Relaxed structures from a DFT study of SiH3SiH2 adsorbed on Ni/Si-terminated NiSi(111) precovered with 1.7 CH2CHCH2 per nm²

They can include metastable forms and reference structures, such as a clean host or a free molecule. Learned potentials proposed many of the starting structures, and made any amorphous part.

A slab (C6H15Ni42Si50), relaxed in rev-vdW-DF2 with the first 51 atoms held:
113
Lattice="12.2077 0 0 -3.6401 9.4845 0 0 0 27.5" pbc="T T F"
Si 10.925 0.632 6
Si 5.643 3.794 6
Si 0.36 6.955 6
Ni 10.224 2.833 6.214
Ni 4.942 5.995 6.214
Ni -0.341 9.156 6.214
Si 5.426 0.475 6.349
Si 0.144 3.637 6.349
Si 7.069 6.798 6.349
Si 1.746 1.488 6.425
Si 8.671 4.65 6.425
Si 3.389 7.811 6.425
Ni 3.874 2.291 6.56
Ni -1.409 5.453 6.56
Ni 5.516 8.614 6.56
Si 8.455 1.331 6.774
Si 3.172 4.492 6.774
Si -2.11 7.654 6.774
Ni 6.365 2.25 7.511
Ni 1.083 5.412 7.511
Ni 8.008 8.573 7.511
Ni -0.119 1.743 7.78
Ni 6.806 4.905 7.78
Ni 1.523 8.066 7.78
Si 9.998 2.662 8.517
Si 4.716 5.824 8.517
Si -0.567 8.985 8.517
Ni 2.372 1.702 8.731
Ni 9.297 4.863 8.731
Ni 4.015 8.025 8.731
Si 6.102 0.357 8.942
Si 4.499 2.505 8.866
Si 0.82 3.518 8.942
Si -0.783 5.667 8.866
Si 7.745 6.68 8.942
Si 6.142 8.828 8.866
Ni 8.229 1.16 9.077
Ni 2.947 4.321 9.077
Ni -2.336 7.483 9.077
Si 0.603 0.2 9.291
Si 7.528 3.361 9.291
Si 2.246 6.522 9.291
Ni 10.721 1.119 10.028
Ni 5.438 4.28 10.028
Ni 0.156 7.441 10.028
Ni 4.236 0.612 10.296
Ni -1.046 3.773 10.296
Ni 5.879 6.934 10.296
Si 2.147 1.531 11.033
Si 9.072 4.692 11.033
Si 3.789 7.854 11.033
Ni 6.723 0.584 11.237
Ni 8.35 6.885 11.244
Ni 1.445 3.747 11.258
Si 8.858 1.354 11.419
Si 3.588 4.528 11.405
Si -0.113 5.549 11.439
Si -1.72 7.662 11.426
Si 5.192 2.379 11.47
Si 6.829 8.707 11.451
Ni 0.416 0.02 11.578
Ni 7.327 3.176 11.579
Ni 2.041 6.338 11.593
Si -0.292 2.242 11.713
Si 1.371 8.561 11.73
Si 6.582 5.395 11.842
Ni 9.722 3.111 12.593
Ni 4.489 6.316 12.608
Ni -0.793 9.409 12.584
Ni 3.289 2.571 12.823
Ni -2.001 5.765 12.824
Ni 4.931 8.986 12.822
Si 6.545 0.306 13.647
Si 1.234 3.383 13.644
Si 8.191 6.623 13.605
Ni 5.785 2.534 13.695
Ni 0.468 5.597 13.651
Ni 7.527 8.88 13.654
Ni -0.539 1.906 13.843
Si 4.191 4.34 13.922
Ni 1.209 8.136 13.862
Si 1.075 0.411 14.025
Si 7.909 3.556 14.007
Si 2.574 6.327 13.983
Si -0.949 7.416 14.047
Si 9.598 1.099 14.105
Ni 6.323 5.163 14.105
Si 4.172 0.909 14.243
Si 5.818 7.477 14.227
Si -1.201 4.111 14.261
C 1.922 0.06 15.761
C 8.945 1.699 15.818
C 8.759 3.222 15.759
H 6.304 4.948 15.773
C -1.558 8.015 15.784
C 3.251 0.818 15.929
C 10.067 4.011 15.939
H -2.516 7.532 16.032
H 7.992 1.2 16.057
H 3.063 1.862 16.235
H 9.85 5.049 16.242
Si 5.807 6.397 16.27
H 1.205 0.388 16.535
H 8.023 3.553 16.515
H -0.809 7.697 16.534
H 9.686 1.408 16.585
H 3.879 0.349 16.706
H 10.697 3.56 16.726
H 3.319 4.559 17.093
H 6.966 6.782 17.142
H 2.832 6.922 17.4
Si 3.885 5.872 17.528
H 4.279 5.77 18.969

A slab (C6H15Ni42Si50), relaxed in rev-vdW-DF2 with the first 51 atoms held:
113
Lattice="12.2077 0 0 -3.6401 9.4845 0 0 0 27.5" pbc="T T F"
Si 10.925 0.632 6
Si 5.643 3.794 6
Si 0.36 6.955 6
Ni 10.224 2.833 6.214
Ni 4.942 5.995 6.214
Ni -0.341 9.156 6.214
Si 5.426 0.475 6.349
Si 0.144 3.637 6.349
Si 7.069 6.798 6.349
Si 1.746 1.488 6.425
Si 8.671 4.65 6.425
Si 3.389 7.811 6.425
Ni 3.874 2.291 6.56
Ni -1.409 5.453 6.56
Ni 5.516 8.614 6.56
Si 8.455 1.331 6.774
Si 3.172 4.492 6.774
Si -2.11 7.654 6.774
Ni 6.365 2.25 7.511
Ni 1.083 5.412 7.511
Ni 8.008 8.573 7.511
Ni -0.119 1.743 7.78
Ni 6.806 4.905 7.78
Ni 1.523 8.066 7.78
Si 9.998 2.662 8.517
Si 4.716 5.824 8.517
Si -0.567 8.985 8.517
Ni 2.372 1.702 8.731
Ni 9.297 4.863 8.731
Ni 4.015 8.025 8.731
Si 6.102 0.357 8.942
Si 4.499 2.505 8.866
Si 0.82 3.518 8.942
Si -0.783 5.667 8.866
Si 7.745 6.68 8.942
Si 6.142 8.828 8.866
Ni 8.229 1.16 9.077
Ni 2.947 4.321 9.077
Ni -2.336 7.483 9.077
Si 0.603 0.2 9.291
Si 7.528 3.361 9.291
Si 2.246 6.522 9.291
Ni 10.721 1.119 10.028
Ni 5.438 4.28 10.028
Ni 0.156 7.441 10.028
Ni 4.236 0.612 10.296
Ni -1.046 3.773 10.296
Ni 5.879 6.934 10.296
Si 2.147 1.531 11.033
Si 9.072 4.692 11.033
Si 3.789 7.854 11.033
Ni 6.723 0.585 11.235
Ni 8.349 6.884 11.249
Ni 1.445 3.747 11.259
Si 8.859 1.356 11.417
Si 3.589 4.527 11.407
Si -0.113 5.549 11.436
Si -1.721 7.662 11.426
Si 6.83 8.708 11.45
Si 5.194 2.379 11.47
Ni 0.416 0.02 11.579
Ni 7.327 3.177 11.58
Ni 2.041 6.337 11.592
Si -0.292 2.242 11.712
Si 1.373 8.56 11.728
Si 6.579 5.395 11.847
Ni 9.721 3.111 12.594
Ni 4.487 6.315 12.608
Ni -0.788 9.409 12.581
Ni 3.292 2.57 12.821
Ni -2 5.763 12.824
Ni 4.932 8.989 12.817
Si 6.55 0.312 13.645
Si 1.235 3.376 13.642
Ni 0.47 5.592 13.646
Si 8.191 6.618 13.612
Ni 5.787 2.537 13.697
Ni 7.531 8.876 13.655
Ni -0.538 1.901 13.841
Si 4.19 4.337 13.933
Ni 1.221 8.133 13.86
Si 1.079 0.41 14.023
Si 7.908 3.558 14.013
Si 2.574 6.314 13.987
Si -0.938 7.418 14.034
Si 9.598 1.096 14.106
Ni 6.32 5.165 14.114
Si 4.178 0.908 14.24
Si 5.817 7.481 14.219
Si -1.198 4.106 14.258
C 1.931 0.057 15.757
C 8.946 1.696 15.82
C 8.767 3.22 15.763
H 6.329 4.995 15.805
C -1.537 8.015 15.773
C 3.255 0.821 15.925
C 10.08 4.001 15.939
H -2.49 7.523 16.018
H 7.992 1.201 16.059
H 3.064 1.866 16.224
H 9.871 5.039 16.249
Si 5.744 6.416 16.262
H 1.213 0.376 16.535
H 8.035 3.553 16.524
H -0.788 7.697 16.522
H 9.688 1.402 16.587
H 3.884 0.358 16.706
H 10.712 3.543 16.721
H 4.403 6.065 16.832
H 7.606 8.568 17.733
H 8.547 6.334 17.797
Si 7.279 7.118 17.895
H 6.701 6.91 19.258

A slab (C6H15Ni42Si50), relaxed in rev-vdW-DF2 with the first 51 atoms held:
113
Lattice="12.2077 0 0 -3.6401 9.4845 0 0 0 27.5" pbc="T T F"
Si 10.925 0.632 6
Si 5.643 3.794 6
Si 0.36 6.955 6
Ni 10.224 2.833 6.214
Ni 4.942 5.995 6.214
Ni -0.341 9.156 6.214
Si 5.426 0.475 6.349
Si 0.144 3.637 6.349
Si 7.069 6.798 6.349
Si 1.746 1.488 6.425
Si 8.671 4.65 6.425
Si 3.389 7.811 6.425
Ni 3.874 2.291 6.56
Ni -1.409 5.453 6.56
Ni 5.516 8.614 6.56
Si 8.455 1.331 6.774
Si 3.172 4.492 6.774
Si -2.11 7.654 6.774
Ni 6.365 2.25 7.511
Ni 1.083 5.412 7.511
Ni 8.008 8.573 7.511
Ni -0.119 1.743 7.78
Ni 6.806 4.905 7.78
Ni 1.523 8.066 7.78
Si 9.998 2.662 8.517
Si 4.716 5.824 8.517
Si -0.567 8.985 8.517
Ni 2.372 1.702 8.731
Ni 9.297 4.863 8.731
Ni 4.015 8.025 8.731
Si 6.102 0.357 8.942
Si 4.499 2.505 8.866
Si 0.82 3.518 8.942
Si -0.783 5.667 8.866
Si 7.745 6.68 8.942
Si 6.142 8.828 8.866
Ni 8.229 1.16 9.077
Ni 2.947 4.321 9.077
Ni -2.336 7.483 9.077
Si 0.603 0.2 9.291
Si 7.528 3.361 9.291
Si 2.246 6.522 9.291
Ni 10.721 1.119 10.028
Ni 5.438 4.28 10.028
Ni 0.156 7.441 10.028
Ni 4.236 0.612 10.296
Ni -1.046 3.773 10.296
Ni 5.879 6.934 10.296
Si 2.147 1.531 11.033
Si 9.072 4.692 11.033
Si 3.789 7.854 11.033
Ni 6.723 0.584 11.237
Ni 8.35 6.885 11.244
Ni 1.445 3.747 11.258
Si 8.858 1.355 11.419
Si 3.588 4.529 11.405
Si -0.113 5.549 11.439
Si -1.72 7.663 11.426
Si 5.192 2.379 11.47
Si 6.829 8.707 11.451
Ni 0.416 0.02 11.577
Ni 7.326 3.176 11.58
Ni 2.04 6.338 11.593
Si -0.292 2.242 11.713
Si 1.371 8.561 11.73
Si 6.581 5.395 11.843
Ni 9.722 3.112 12.593
Ni 4.489 6.317 12.608
Ni -0.794 9.41 12.585
Ni 3.288 2.571 12.823
Ni -2.002 5.765 12.824
Ni 4.931 8.987 12.822
Si 6.544 0.307 13.647
Si 1.234 3.384 13.644
Si 8.19 6.623 13.605
Ni 5.785 2.535 13.695
Ni 0.467 5.598 13.652
Ni 7.527 8.881 13.653
Ni -0.539 1.907 13.843
Si 4.19 4.34 13.923
Ni 1.208 8.137 13.863
Si 1.075 0.413 14.025
Si 7.908 3.559 14.007
Si 2.574 6.328 13.983
Si -0.95 7.417 14.047
Si 9.597 1.1 14.105
Ni 6.321 5.164 14.107
Si 4.172 0.91 14.243
Si 5.819 7.479 14.226
Si -1.202 4.111 14.262
C 1.922 0.061 15.761
C 8.943 1.7 15.818
C 8.758 3.224 15.759
H 6.29 4.951 15.777
C -1.558 8.017 15.785
C 3.25 0.819 15.93
C 10.067 4.012 15.94
H -2.517 7.534 16.032
H 7.99 1.202 16.055
H 3.063 1.863 16.235
H 9.849 5.05 16.243
Si 5.808 6.406 16.271
H 1.205 0.39 16.535
H 8.022 3.554 16.515
H -0.81 7.698 16.534
H 9.684 1.409 16.585
H 3.879 0.35 16.707
H 10.696 3.561 16.727
H 3.288 4.614 17.111
H 6.971 6.787 17.14
H 2.844 6.99 17.392
Si 3.878 5.922 17.532
H 4.269 5.828 18.974

A slab (C6H15Ni42Si50), relaxed in rev-vdW-DF2 with the first 51 atoms held:
113
Lattice="12.2077 0 0 -3.6401 9.4845 0 0 0 27.5" pbc="T T F"
Si 10.925 0.632 6
Si 5.643 3.794 6
Si 0.36 6.955 6
Ni 10.224 2.833 6.214
Ni 4.942 5.995 6.214
Ni -0.341 9.156 6.214
Si 5.426 0.475 6.349
Si 0.144 3.637 6.349
Si 7.069 6.798 6.349
Si 1.746 1.488 6.425
Si 8.671 4.65 6.425
Si 3.389 7.811 6.425
Ni 3.874 2.291 6.56
Ni -1.409 5.453 6.56
Ni 5.516 8.614 6.56
Si 8.455 1.331 6.774
Si 3.172 4.492 6.774
Si -2.11 7.654 6.774
Ni 6.365 2.25 7.511
Ni 1.083 5.412 7.511
Ni 8.008 8.573 7.511
Ni -0.119 1.743 7.78
Ni 6.806 4.905 7.78
Ni 1.523 8.066 7.78
Si 9.998 2.662 8.517
Si 4.716 5.824 8.517
Si -0.567 8.985 8.517
Ni 2.372 1.702 8.731
Ni 9.297 4.863 8.731
Ni 4.015 8.025 8.731
Si 6.102 0.357 8.942
Si 4.499 2.505 8.866
Si 0.82 3.518 8.942
Si -0.783 5.667 8.866
Si 7.745 6.68 8.942
Si 6.142 8.828 8.866
Ni 8.229 1.16 9.077
Ni 2.947 4.321 9.077
Ni -2.336 7.483 9.077
Si 0.603 0.2 9.291
Si 7.528 3.361 9.291
Si 2.246 6.522 9.291
Ni 10.721 1.119 10.028
Ni 5.438 4.28 10.028
Ni 0.156 7.441 10.028
Ni 4.236 0.612 10.296
Ni -1.046 3.773 10.296
Ni 5.879 6.934 10.296
Si 2.147 1.531 11.033
Si 9.072 4.692 11.033
Si 3.789 7.854 11.033
Ni 8.363 6.91 11.232
Ni 6.733 0.587 11.26
Ni 1.416 3.728 11.269
Si 8.879 1.372 11.424
Si 5.172 2.387 11.439
Si 3.561 4.496 11.43
Si -0.093 5.546 11.443
Si -1.711 7.678 11.407
Si 6.833 8.704 11.465
Ni 0.401 0.015 11.578
Ni 7.326 3.176 11.595
Ni 2.063 6.343 11.577
Si 6.655 5.398 11.728
Si 1.358 8.565 11.708
Si -0.343 2.229 11.831
Ni 9.774 3.162 12.641
Ni 4.493 6.245 12.581
Ni -0.834 9.425 12.58
Ni 3.279 2.599 12.827
Ni -1.986 5.814 12.786
Ni 4.936 8.891 12.823
Si 6.522 0.217 13.643
Si 1.246 3.438 13.635
Ni 0.61 5.698 13.639
Si 8.197 6.613 13.637
Ni 5.751 2.43 13.65
Ni 7.435 8.842 13.687
Ni 1.109 8.222 13.836
Si 9.486 1.173 13.941
Ni 6.495 4.966 13.859
Si 0.991 0.373 13.985
Si 7.854 3.154 14
Si 4.336 4.25 14.044
Si 2.725 6.731 14.022
Ni -0.585 1.99 14.073
Si -0.958 7.398 14.08
Si 5.824 7.225 14.24
Si 4.086 0.941 14.251
Si -1.141 4.331 14.277
C 1.845 0.033 15.738
H -0.362 1.748 15.809
C 3.727 4.848 15.782
C 3.571 6.378 15.759
C -1.603 7.997 15.796
C 3.146 0.829 15.927
C 4.902 7.131 15.926
H 2.767 4.367 16.027
H -2.556 7.502 16.043
H 2.92 1.866 16.232
H 4.719 8.175 16.233
H 1.11 0.349 16.498
H 4.473 4.527 16.532
H 2.856 6.708 16.535
Si -1.693 4.419 16.569
H -0.86 7.714 16.563
H 3.775 0.38 16.716
H 5.531 6.659 16.702
H 9.105 4.791 16.914
Si 11.018 2.188 17.042
H 9.878 1.231 17.166
H -0.772 5.299 17.359
H -0.235 1.96 18.177

A slab (C6H15Ni42Si50), relaxed in rev-vdW-DF2 with the first 51 atoms held:
113
Lattice="12.2077 0 0 -3.6401 9.4845 0 0 0 27.5" pbc="T T F"
Si 10.925 0.632 6
Si 5.643 3.794 6
Si 0.36 6.955 6
Ni 10.224 2.833 6.214
Ni 4.942 5.995 6.214
Ni -0.341 9.156 6.214
Si 5.426 0.475 6.349
Si 0.144 3.637 6.349
Si 7.069 6.798 6.349
Si 1.746 1.488 6.425
Si 8.671 4.65 6.425
Si 3.389 7.811 6.425
Ni 3.874 2.291 6.56
Ni -1.409 5.453 6.56
Ni 5.516 8.614 6.56
Si 8.455 1.331 6.774
Si 3.172 4.492 6.774
Si -2.11 7.654 6.774
Ni 6.365 2.25 7.511
Ni 1.083 5.412 7.511
Ni 8.008 8.573 7.511
Ni -0.119 1.743 7.78
Ni 6.806 4.905 7.78
Ni 1.523 8.066 7.78
Si 9.998 2.662 8.517
Si 4.716 5.824 8.517
Si -0.567 8.985 8.517
Ni 2.372 1.702 8.731
Ni 9.297 4.863 8.731
Ni 4.015 8.025 8.731
Si 6.102 0.357 8.942
Si 4.499 2.505 8.866
Si 0.82 3.518 8.942
Si -0.783 5.667 8.866
Si 7.745 6.68 8.942
Si 6.142 8.828 8.866
Ni 8.229 1.16 9.077
Ni 2.947 4.321 9.077
Ni -2.336 7.483 9.077
Si 0.603 0.2 9.291
Si 7.528 3.361 9.291
Si 2.246 6.522 9.291
Ni 10.721 1.119 10.028
Ni 5.438 4.28 10.028
Ni 0.156 7.441 10.028
Ni 4.236 0.612 10.296
Ni -1.046 3.773 10.296
Ni 5.879 6.934 10.296
Si 2.147 1.531 11.033
Si 9.072 4.692 11.033
Si 3.789 7.854 11.033
Ni 8.363 6.91 11.232
Ni 6.734 0.588 11.26
Ni 1.415 3.728 11.272
Si 8.881 1.37 11.427
Si 5.17 2.387 11.436
Si 3.56 4.496 11.43
Si -0.094 5.546 11.445
Si -1.711 7.677 11.408
Si 6.835 8.703 11.468
Ni 0.401 0.015 11.58
Ni 7.325 3.174 11.589
Ni 2.061 6.342 11.58
Si 6.656 5.397 11.728
Si 1.359 8.565 11.706
Si -0.347 2.229 11.834
Ni 9.773 3.161 12.639
Ni 4.494 6.244 12.581
Ni -0.831 9.424 12.576
Ni 3.278 2.598 12.827
Ni -1.987 5.815 12.788
Ni 4.938 8.894 12.822
Si 6.523 0.213 13.641
Ni 5.75 2.429 13.644
Si 1.246 3.437 13.638
Ni 0.606 5.694 13.646
Si 8.197 6.615 13.639
Ni 7.437 8.848 13.691
Ni 1.111 8.216 13.831
Ni 6.495 4.967 13.859
Si 1.002 0.389 13.982
Si 9.482 1.175 13.954
Si 7.85 3.151 13.984
Si 4.337 4.249 14.043
Si 2.723 6.722 14.023
Ni -0.586 1.991 14.078
Si -0.957 7.397 14.081
Si 4.095 0.936 14.244
Si 5.824 7.229 14.239
Si -1.146 4.332 14.282
C 1.86 0.044 15.732
H -0.59 1.608 15.815
C 3.737 4.847 15.783
C 3.573 6.376 15.759
C -1.604 8.008 15.792
C 3.169 0.823 15.922
C 4.9 7.136 15.924
H 2.781 4.362 16.035
H -2.559 7.521 16.04
H 2.96 1.859 16.239
H 4.711 8.181 16.226
H 1.128 0.362 16.497
H 4.489 4.531 16.53
H 2.856 6.704 16.534
Si 10.46 4.338 16.563
H -0.864 7.72 16.56
H 3.799 0.357 16.701
H 5.529 6.671 16.703
H 9.021 3.99 16.795
Si -0.426 2.501 17.07
H 1.023 2.855 17.165
H -1.409 5.543 17.381
H 11.422 1.597 18.211
